| Compound | Space group | System | Theory | Remark | Result |
|---|---|---|---|---|---|
| tetragonal LaZn₃Al | I4mm, no. 107 | - | PBEsol | - | volume per atom 19.2 Å³ per atom |
| trigonal BaCa₂Br₆ | P3̄1m, no. 162 | neutral Ba_Ca, periodic cell with 27 atoms | r²SCAN+D3(BJ)-ATM | - | theoretical max. energy gap near EF 5.416 eV; theoretical electronic gap between occupied and empty levels 5.416 eV |
| cubic TiNb(110) | Pm3̄m, no. 221 | slab thickness = 9.1 Å | r2SCAN | - | mean NN distance 2.698 Å; film thickness t from the outermost nuclear positions 6.806 Å; minimum nearest-neighbour distance 2.667 Å |
| trigonal InSnSb(112̄0) | P3m1, no. 156 | slab thickness = 4.3 Å | rMS-RPBEl | doubtful: it includes the strain energy of another functional's geometry | E_surf 0.32 J m⁻² |
| RbLi2AsCl6 | R-3 | - | r2SCAN | - | effective mass of electrons 1.28 m_e |
| tetragonal MgHfBi(100) | P4/nmm, no. 129 | slab thickness = 6.5 Å | HSE06 | - | WF 3.94 eV |
| Cu2SiSe3 | Cmc21 | (100) surface, 17.2 Å film | r2SCAN | - | electron affinity (EA) 3.68 eV |
| LaSe2 | P21/c | (001) surface, 4.2 Å film | PBEsol | - | E_surf 0.58 J m⁻² |
| orthorhombic HfTi₄Mo₃Si₈ | Pmm2, no. 25 | - | MS-B86bl | - | near-Fermi-level density of states (DOS, window half-width ≈ 0.4 eV) 0.534 states/eV per atom |
| tetragonal Sc₄Ni₅Zn(110) | P4/mmm, no. 123 | slab thickness = 6.6 Å | PET-OMat-S (machine-learned potential) | - | E_surf 1.26 J m⁻² |
| trigonal MoMnInC | P3̄m1, no. 164 | substitutional vanadium impurity at the Mn site, 1-in-8 replacement | HSE06 | - | near-Fermi-level density of states (DOS, window half-width ≈ 0.4 eV) 0.298 states/eV per atom; near-EF spin polarization 4.42 %; total magnetic moment per cell 23.26 Bohr magnetons; highest spin moment of any atom 3.511 Bohr magnetons |
| tetragonal Ti₅MoCu₂ | I4/mmm, no. 139 | neutral V_Ti (next to 2 Cu, 4 Mo and 8 Ti), periodic cell with 32 atoms | HSE06 | - | near-Fermi-level density of states (DOS, window half-width ≈ 0.4 eV) 0.948 states/eV per atom |